Calculations on Cd4SeTeS2 (Amm2) (-1.6% biaxial strain in the (100) plane) with DFT-PBEsol yield an average volume per atom of 27 A^3/atom.
Calculations on Hf2Rh2GaAl (P-6m2) with optPBE-vdW yield an average volume per atom of 17 A^3/atom.